DFT results

InGaZnO4:Si (R3m, 11.1% substitution on the Zn site, [Si] = 1.4×10²¹ cm⁻³), crystal with separate Ga and Zn layers, neutral dopants in a periodic supercell, undoped r2SCAN lattice parameters, without SOC
functional: TASK on r2SCAN geometries
remark: the same calculation in HSE06 missed its lab check
calculated change in the band gap (undoped host with as many electrons in jellium): -0.064 eV
rise of the absorption edge (undoped host with as many electrons in jellium): 1.755 eV
optical effective mass (undoped host with as many electrons in jellium): 0.624 m_e
unscreened plasma energy (undoped host with as many electrons in jellium): 2.45 eV

B-doped Si3Ge (P-4m2, 0.694% of Si sites substituted, 2.5×10²⁰ cm⁻³), ordered alloy, periodic array of neutral dopants, site beside 4 Si, at the undoped r2SCAN lattice, site symmetry -42m, no spin-orbit coupling
functional: DFT (r2SCAN)
remark: the same calculation in HSE06 missed its lab check; another form is close in energy, and other methods may prefer it
calculated change in the band gap (undoped host with as many holes in jellium): 0.005 eV
optical effective mass (undoped host with as many holes in jellium): 0.317 m_e
unscreened plasma energy (undoped host with as many holes in jellium): 1.04 eV